We ran HSE06 on the (110) surface of SrPtIn4 in Cmcm (4.4 Å film) (remark: doubtful: it includes the strain energy of another functional's geometry) and found that its surface energy per unit area is 0.82 J/m2.

When CuIrSrO5(110) surface in C2/c (10.1 Å film) is calculated with PBEsol (remark: doubtful), the surface energy per unit area is 0.55 J/m2.

We ran HISS on Sc5GeS5(010) surface in C2/m (7.8 Å film) (remark: doubtful: it includes the strain energy of another functional's geometry) and found that its surface energy per unit area is 0.64 J/m2.

We ran PET-OMat-S (machine-learned potential) on CdCu2SiS3Se(010) surface in Cm (15.5 Å film) and found that its surface energy per unit area is 0.44 J/m2.

We ran PBEsol on Al3In2P3As2(010) surface in Cm (4.0 Å film) and found that its surface energy per unit area is 0.63 J/m2.

We ran SevenNet-l3i5 (machine-learned potential) on InAg3Au(11-20) surface in R3m (5.9 Å film) and found that its surface energy per unit area is 0.63 J/m2.

When SnPb4SSe4(010) surface in C2/m (8.5 Å film) is calculated with HISS (remark: doubtful: it includes the strain energy of another functional's geometry), the surface energy per unit area is 0.22 J/m2.

We ran HSE12+SOC on TlLi2AsS4(100) surface in I-42m (16.5 Å film) (remark: doubtful: it includes the strain energy of another functional's geometry) and found that its surface energy per unit area is 0.23 J/m2.

When V3Ti(001) surface in Cmcm (8.4 Å film) is calculated with MEAM (force field), the surface energy per unit area is 2.56 J/m2.

We ran r²SCAN on ZnTlLiSe2(010) surface in C2/m (8.3 Å film) and found that its surface energy per unit area is 0.35 J/m2.

We ran optB88-vdW on the (010) surface of Ba4Ag2N in P21/m (11.5 Å film) (remark: doubtful: it includes the strain energy of another functional's geometry) and found that its surface energy per unit area is 0.40 J/m2.

When AlAg(110) surface in P4/mmm (10.1 Å film) is calculated with MACE-MPA-0 (machine-learned potential), the surface energy per unit area is 0.80 J/m2.

We ran HSE06 on Au4Sc(001) surface in I4/m (6.0 Å film) (remark: doubtful: it includes the strain energy of another functional's geometry) and found that its surface energy per unit area is 1.38 J/m2.

We ran r²SCAN on Cd3STe2(11-20) surface in P3m1 (4.4 Å film) and found that its surface energy per unit area is 0.22 J/m2.

When the (110) surface of Au4CuGa2 in Pbam (10.9 Å film) is calculated with r2SCAN+SOC (remark: doubtful: it includes the strain energy of another functional's geometry), the surface energy per unit area is 0.84 J/m2.

We ran PBEsol on FeTi2(110) surface in I4/mmm (12.5 Å film) and found that its surface energy per unit area is 2.12 J/m2.